Calculations on WMg$_3$O$_6$ [Pc, No. 7] with a learned potential, quasi-harmonic to first order, on a structure that the potential relaxed and DFT didn't yield an orientationally averaged coefficient of linear thermal expansion α at 300 K from a machine-learned interatomic potential of 9.1 ×10⁻⁶ K⁻¹, a linear thermal expansivity α averaged over 300–1000 K with a machine-learned force field of 11.0 ×10⁻⁶ K⁻¹, a Grüneisen parameter γ at 300 K (MLIP) of 1.41 and a constant-volume temperature derivative of pressure at 300 K from a machine-learned force field of 4.26 MPa/K.

Calculations on PdAl2O4 [I-42d] with a learned potential, quasi-harmonic to first order, on a structure that the potential relaxed and DFT didn't yield an orientationally averaged coefficient of linear thermal expansion α at 300 K from a machine-learned interatomic potential of 1.9 ×10⁻⁶ K⁻¹, a linear thermal expansivity α averaged over 300–1000 K with a machine-learned force field of 3.5 ×10⁻⁶ K⁻¹, a Grüneisen parameter γ at 300 K (MLIP) of 0.36, a constant-volume temperature derivative of pressure at 300 K from a machine-learned force field of 0.76 MPa/K, an α$_a$(300 K) from a machine-learned interatomic potential of 2.4 ×10⁻⁶ K⁻¹ and a coefficient of thermal expansion in the b direction at 300 K calculated with a machine learning interatomic potential of 2.4 ×10⁻⁶ K⁻¹.

With a learned potential, quasi-harmonic to first order, on a structure that the potential relaxed and DFT didn't, we obtain for Ni$_2$MgSb [Fm$\bar{3}$m, No. 225] an orientationally averaged coefficient of linear thermal expansion α at 300 K from a machine-learned interatomic potential of 21.1 ×10⁻⁶ K⁻¹, a Grüneisen parameter γ at 300 K (MLIP) of 2.84, a constant-volume temperature derivative of pressure at 300 K from a machine-learned force field of 7.76 MPa/K, an α$_a$(300 K) from a machine-learned interatomic potential of 21.1 ×10⁻⁶ K⁻¹, a coefficient of thermal expansion in the b direction at 300 K calculated with a machine learning interatomic potential of 21.1 ×10⁻⁶ K⁻¹ and a thermal expansion coefficient along the c axis at 300 K from a machine-learned potential of 21.1 ×10⁻⁶ K⁻¹.